{"compound": "bixbyite In2O3", "space_group": "Ia-3", "system": "vacancy on In's site, S6-symmetric In site, charge -3", "method": "PBEsol (partly with r2SCAN force constants) + T-matrix", "remark": "not checked against measurements; the defect's scattering is probably a little low; a charged defect's resonance can depend on the cell's size; a lower structure may have been missed; this charge state may not be the stable one", "lowest resonant phonon-scattering frequency (sharp or broad, from the scattering phase shifts) [THz]": 3.7}
{"compound": "wurtzite Ga₀.₆₇Sc₀.₃₃N(0001) film sandwiched between V-terminated VN(111) electrodes under short-circuit conditions", "system": "single-domain film 8 cation planes thick, less abundant cation ordered in zigzag chains, VN in the rock-salt structure strained to match the film", "method": "r2SCAN+rVV10", "remark": "not checked against measurements; an interface reacted", "out-of-plane polarization in the film's middle as a share of the bulk's [%]": 102}
{"compound": "individual manganese atom on otherwise adsorbate-free NiSi(010) (Pnma indexing, smallest lattice constant b)", "method": "RPBE", "remark": "the same calculation in r2SCAN+rVV10 missed its lab check on metal adatoms; the thin slab distorts; the surface is metastable, as it has a lower form", "adsorption energy from the free atom (negative if bound) [eV]": -3.407}
{"compound": "freestanding Hf₀.₅Zr₀.₅O₂ membrane with (1̄11) faces and 6 cation layers, derived from the monoclinic P21/c polymorph", "system": "Hf and Zr in alternate planes, with 2 H2O taken up on each face, doped with 1 Ti for Hf per 44 Å² cell, dopants in the outermost cation layer at the face with the higher vacuum level before doping", "method": "r2SCAN on r2SCAN+rVV10 geometries", "remark": "not checked against measurements; sensitive to the arrangement of H", "change on doping in the vacuum-level step (face with the higher vacuum level before doping minus face with the lower vacuum level before doping) [eV]": 0.12}
{"compound": "Ru", "space_group": "P63/mmc", "system": "ordered alloy with Se on 1 of 16 Ru sites, neutral Ru15Se cell of symmetry Pm, in tension along [0001], other stresses relaxed", "method": "DFT (PBEsol)", "remark": "the cell distorts with no load, and only one orientation of that was followed", "true tensile stress (at 10.8% tensile strain) [GPa]": 31.6, "true tensile stress (at 12.5% tensile strain) [GPa]": 30.6}
{"compound": "baddeleyite (zirconium dioxide)", "system": "Ir_{Zr}, charge 0, spin 1/2, about C1 symmetry, nucleus: Zr with 7 O at 2.05 to 2.26 Å, 3.2 Å from the atom with the most spin", "method": "PBEsol on HSE06 geometries", "remark": "hardly checked against measurements for such a metal; the isotropic part is numerically unsure by about 3 MHz; the isotropic part lacks core polarization", "isotropic ⁹¹Zr hyperfine coupling a [MHz]": -18.3}
{"compound": "gas-phase dissociative ionization e⁻ + AsMe2Ph → AsMe2⁺ + Ph + 2 e⁻", "method": "CCSD(T)//ωB97X-D3(BJ)", "remark": "not checked against measurements", "thermochemical threshold energy at 0 K [eV]": 11.13}
{"compound": "free-standing (100) slab of polar orthorhombic (Pca21) HfO₂ with 6 cation layers", "system": "polar axis ∥ c, double-sided H₂O adsorption at 4 per 25 Å² per face", "method": "HSE06 on r2SCAN+rVV10 geometries", "remark": "the same calculation in r2SCAN+rVV10 missed its lab check; the bare film is only metastable", "energy change from the bare film (per H2O taken up, negative if favorable) [eV]": -0.890}
{"compound": "silicon carbide", "space_group": "P6₃mc", "system": "carbon recoil atom, one simulation of a 22.6 eV primary knock-on atom with 4 bonds to Si on one of the crystallographically distinct 4H sites, supercell of 192 atoms at 0 K, launched away from one bonding partner roughly 3° off their axis, 68° from the direction to a bonded atom and 112° from the c axis, along a line missing the silicon atom 3.2 Å ahead by 1.6 Å", "method": "r2SCAN molecular dynamics", "kinetic energy of the struck atom (at 2.36 fs) [eV]": 20.98, "kinetic energy of the struck atom (at 3.55 fs) [eV]": 19.59, "kinetic energy of the struck atom (at 4.77 fs) [eV]": 18.05, "kinetic energy of the struck atom (at 7.33 fs) [eV]": 14.42, "kinetic energy of the struck atom (at 10.92 fs) [eV]": 9.06, "kinetic energy of the struck atom (at 16.38 fs) [eV]": 5.94}
{"compound": "amorphous Ru₄₅W₃₀N₂₅ (a-Ru₄₅W₃₀N₂₅)", "system": "melt-and-quench method", "method": "DFT (PBEsol)", "remark": "a learned potential made the glass", "density [g/cm³]": 13.6}
{"compound": "an As vacancy near the interface of Al2O3 on cation-terminated In0.5Ga0.5As(001)", "system": "2.0 Å into the In0.5Ga0.5As from interface 1, the upper cation-terminated (001) face of In0.5Ga0.5As against Al2O3", "method": "TASK", "remark": "one site in one model; includes a wider rearrangement of the stack; the same calculation in HSE06 missed its lab check", "transition level above valence band of In0.5Ga0.5As (+1/-1) [eV]": 0.53}
{"compound": "ScAl", "space_group": "Pm-3m", "system": "Ga on Sc's site, rich limits set by the pure elements or spontaneous vacancies, ignoring other compounds", "method": "RPBE on r2SCAN geometries", "remark": "not checked against measurements", "solution energy (Sc-rich, Ga from bulk Ga) [eV]": 0.98, "solution energy (Al-rich, Ga from bulk Ga) [eV]": 0.12}
{"compound": "the reaction Ni(acac)2* → Ni(acac)* + acac* on Al/Ni-terminated NiAl(110) precovered with 1.8 CH3CH(CH2)CH3 per nm²", "system": "1.64 nm² cell, acac: acetylacetonate", "method": "harmonic transition-state theory on optB88-vdW//rev-vdW-DF2", "remark": "the same calculation in rev-vdW-DF2 missed its lab check on clean surfaces' barriers; the barrier may be far too high, as the top wasn't joined to the reactant; no saddle, as the path falls straight to the products; may be too fast, as any rise to the separated fragments isn't counted", "log10 of the forward rate constant in s⁻¹ (200 °C)": 7.6, "log10 of the forward rate constant in s⁻¹ (300 °C)": 8.4, "log10 of the forward rate constant in s⁻¹ (400 °C)": 9.0, "log10 of the reaction probability per collision from the gas (300 °C, if the layer doesn't block it)": 0.0}
{"compound": "α-cristobalite SiO₂(101) surface with 4.9 single silanol groups per nm²", "system": "band of the Si-O stretch of O bonded to Al and Si (mixed with the Al-O stretch of O bonded to Al and Si; one mode per cell) at the reacting site after the step O-SiMe3* + Al2Me6 → O-Al2Me5* + SiMe4 (earlier: SiMe3(NMe2) binds at O-H and loses NMe2 as HNMe2), A_cell = 1.6 nm²", "method": "DFT (PBEsol)", "remark": "not checked against measurements; the product may have lower forms", "infrared intensity (per cell, field normal to the surface) [km/mol]": 280}
{"compound": "SiH₂ClCH₃ + Al(CH₃)₃ → SiH₂(CH₃)₂ + Al(CH₃)₂Cl (gas-phase ligand exchange)", "method": "ωB97X-D3(BJ)", "Si-C distance (new bond in the first product) [Å]": 1.87, "Si-C Mayer bond order (new bond in the first product)": 1.10, "Hirshfeld charge on the Si in the first product [e]": 0.34, "Al-Cl distance (new bond in the second product) [Å]": 2.11, "Al-Cl Mayer bond order (new bond in the second product)": 1.14, "Hirshfeld charge on the Al in the second product [e]": 0.58}
{"compound": "B at the Σ9 (114)[11̄0] symmetric tilt grain boundary in fcc Rh", "system": "interstitial dopant, areal concentration 3.26×10¹⁸ m⁻²", "method": "LAK + Landauer transport", "remark": "the same calculation in r2SCAN missed its lab check on pure metals' clean boundaries; may not be converged", "specific resistance added to the clean boundary's [fΩ m²]": 0.105, "specific resistance [fΩ m²]": 0.504, "mean electron reflection probability [%]": 54.6, "Landauer conductance per area [×10¹⁵ S/m²]": 1.084}
{"compound": "zinc(II) oxide", "system": "C_{O}, total magnetic moment 2 μB for q = 0 and 1 μB for q = -1", "method": "HISS + one-dimensional multiphonon theory with HSE06 coupling", "remark": "the carrier changes its orbital on the way; such values missed their lab check badly, and real capture can be far faster", "direct multiphonon capture cross-section at 300 K (electron capture at charge 0) [cm²]": 3.4e-17}
{"compound": "CF₂ on a GaN(0001) slab with 75% as many Cl as top Ga atoms", "system": "not dissociated, surface concentration 0.95E14 cm-2", "method": "r2SCAN+rVV10", "remark": "the slab has an unscreened polarization field; a bond of the surface opens", "net Bader charge on the adsorbate [e]": -0.24, "vacuum level shift on adsorption [eV]": -0.02}
{"compound": "MoF₅ + SiH₂I₂ → MoF₄I + SiH₂FI (gas-phase ligand exchange)", "method": "r2SCAN-D4//ωB97X-D3(BJ)", "remark": "not checked against measurements", "reaction enthalpy at 298 K [kJ/mol]": -62.6}
{"compound": "an extra P atom in amorphous W4N", "system": "relaxed from the largest voids, mean over sites", "method": "PBEsol on r2SCAN geometries", "remark": "the same calculation in r2SCAN missed its lab check; a learned potential made the glass; some hops don't start from their lowest state; single hops understate the barrier to diffusion", "barrier of the easiest single hop [eV]": 1.55, "solution energy at the easiest hop's saddle (against bulk P) [eV]": 0.59}
{"compound": "amorphous InGaZnO4 of low density (5.53 g/cm³)", "system": "O atom (neighbours Ga at 1.90 Å (which has 4 O), Ga at 1.95 Å (4 O), Zn at 2.09 Å (4 O), In at 2.31 Å (4 O); 2.86 Å from the defect) at an O vacancy (charge +2; the missing O was bonded to 1 In and 2 Ga; nearest metals In at 2.1 Å, Ga at 2.6 Å, Ga at 2.6 Å, In at 3.3 Å and Zn at 3.4 Å)", "method": "r2SCAN with half a core hole", "remark": "such values missed their lab check; a learned potential made the glass", "shift of the onset of the O K-edge absorption (relative to the same atom without the defect) [eV]": -0.24, "shift of the centroid of the O K-edge absorption (relative to the same atom without the defect) [eV]": 0.01}
{"compound": "amorphous Ga-Zn oxide (Ga:Zn = 1:5)", "system": "O atom (neighbours Ga at 1.85 Å (which has 4 O), Zn at 1.94 Å (4 O), Zn at 1.99 Å (4 O); 2.36 Å from the defect) at an O vacancy (charge +2; the missing O was bonded to 1 Ga and 2 Zn; nearest metals Zn at 2.0 Å, Zn at 2.7 Å, Ga at 2.7 Å, Zn at 2.8 Å and Zn at 3.0 Å)", "method": "r2SCAN meta-GGA", "remark": "not checked against measurements; a learned potential made the glass; includes a lasting rearrangement of the glass; without the cell's charged background, about 0.2 eV higher per unit of positive charge; with the core hole its sign may differ", "initial-state O 1s binding-energy shift (relative to its element's mean in the defect-free film) [eV]": -0.01, "initial-state O 1s binding-energy shift (relative to the same atom without the defect) [eV]": 0.45}
{"compound": "Ag substituting for Si at the coincidence interface of Si-terminated CoSi2(111) with β-Si3N4(0001)", "system": "one solute atom per 0.49 nm², matched at 4:1 surface cells, rotated by 0°, Si3N4 strained by -1.2% and -1.2%", "method": "DFT (PBEsol)", "remark": "the same calculation in r2SCAN missed its lab check; an idealized interface, with no sites tried inside the Si3N4; depends on the coverage, as the cell is narrow; the fracture surfaces are metastable", "Rice-Wang change in the work of separation per solute atom (negative if embrittling) (solute on the CoSi2 fracture surface) [eV]": -0.56}
{"compound": "HfZrO4", "space_group": "Pc", "system": "C on O's site, on the O site with 2 Hf + 2 Zr neighbours at a mean 2.19 Å, and after taking an electron on the O site with 2 Hf + 2 Zr neighbours at a mean 2.19 Å, net spin 0 μB at charge +4 and 1 μB at charge +3, in a metastable form at charge +3", "method": "HSE06 hybrid DFT", "remark": "it has rearranged away from the named sites", "transition level above valence band (+4/+3) [eV]": 4.27, "transition level below conduction band (+4/+3) [eV]": 1.35}
{"compound": "lone cesium atom on a free-standing one-layer 1H-WS₂ membrane with a top-side S vacancy dimer", "method": "rev-vdW-DF2 on r2SCAN+rVV10 geometries", "remark": "the same calculation in r2SCAN+rVV10 missed its lab check", "binding energy (at its deepest site, against the free atom, positive if bound) [eV]": 2.66, "energy relative to the free atom (at the transition state for passing through) [eV]": 10.36, "energy relative to an adatom on the pristine sheet (at its deepest site) [eV]": -1.28, "energy relative to an adatom on the pristine sheet (at the transition state for passing through) [eV]": 11.74}
{"compound": "the gas-phase protolysis Sc(Me-amd)3 + HCl → Sc(Me-amd)2Cl + HMe-amd", "system": "HMe-amd: N,N'-dimethylacetamidine, Me-amd: N,N'-dimethylacetamidinate", "method": "ωB97X-D3(BJ)", "Sc-N distance (reacting bond in the first reactant) [Å]": 2.18, "Sc-N Mayer bond order (reacting bond in the first reactant)": 0.99, "Hirshfeld charge on the Sc in the first reactant [e]": 0.50, "H-Cl distance (reacting bond in the second reactant) [Å]": 1.28, "H-Cl Mayer bond order (reacting bond in the second reactant)": 0.99}
{"compound": "CHNH* on Al-terminated D0₂₃ (tI16) ZrAl₃(110)", "method": "rev-vdW-DF2", "net Bader charge on the adsorbate [e]": -1.49, "work function change on adsorption (one adsorbate per 1.47 nm²) [eV]": -0.15, "highest harmonic wavenumber of the adsorbate [cm-1]": 3307}
{"compound": "TaH₃Cl₂ + AlH₃ → TaH₄Cl + AlH₂Cl (gas-phase ligand exchange)", "method": "collision-limit rate theory on PW6B95-D3(BJ)//ωB97X-D3(BJ)", "remark": "not checked against measurements; no saddle was found, and the real rate may be far lower; the pair may be trapped as a complex", "log10 of an upper bound on the rate constant in cm³ molecule⁻¹ s⁻¹ (100 °C, high-pressure limit)": -14.9, "log10 of an upper bound on the rate constant in cm³ molecule⁻¹ s⁻¹ (200 °C, high-pressure limit)": -13.5, "log10 of an upper bound on the rate constant in cm³ molecule⁻¹ s⁻¹ (300 °C, high-pressure limit)": -12.5, "log10 of an upper bound on the rate constant in cm³ molecule⁻¹ s⁻¹ (400 °C, high-pressure limit)": -11.9}
{"compound": "the reaction IrCl(CO)3* → IrCl(CO)2* + CO* on Ir(111) precovered with 5.8 CH3 per nm²", "system": "1.03 nm² cell", "method": "optB88-vdW//rev-vdW-DF2", "remark": "the same calculation in rev-vdW-DF2 missed its lab check on clean surfaces' barriers; an adsorbed state may be short-lived; the saddle has no imaginary mode on a rigid slab; the layer rearranges into a higher form than its reference, and a lower one may exist", "activation barrier from the adsorbed reactant [eV]": 0.34}
{"compound": "bismuth diffusion along the CSL heterointerface of Rh(111) and O-terminated low-quartz SiO₂(0001)", "system": "coincidence-site match of 13:4 surface cells, θ = 13.9°, SiO₂ strain -1.5%, -1.5%", "method": "DFT (PBEsol)", "remark": "the same calculation in r2SCAN missed its lab check; an idealized interface; metastable, as the host can rebuild around the defect; the defect probably lies lower away from the interface", "segregation energy from its most stable site in bulk Rh (negative if bound) [eV]": -1.88}
{"compound": "wurtzite Zn0.67Mg0.33O with Li on 8.33% of the cation sites and compensating vacancies on 4.17% of the O sites", "system": "stress-free, one quasi-random Zn28Mg16Li4O46 cell, uniform polarization reversal through the layered hexagonal structure", "method": "r2SCAN+rVV10", "remark": "this method missed its lab check; real films switch at far lower fields", "intrinsic coercive field from the path's steepest slope (forward) [MV/cm]": 10.0, "intrinsic coercive field from the path's steepest slope (backward) [MV/cm]": 8.2}
{"compound": "one S atom on free-standing monolayer h-BN with a single B vacancy whose 3 rim atoms are replaced by O", "method": "RPBE-D3(0) on r2SCAN+rVV10 geometries", "remark": "r2SCAN+rVV10 missed the one such barrier measured; bonds of the sheet break open; partly strain, at r2SCAN+rVV10's lattice constant", "energy relative to the free atom (at the transition state for passing through) [eV]": 1.51, "energy relative to an adatom on the pristine sheet (at the transition state for passing through) [eV]": 2.23}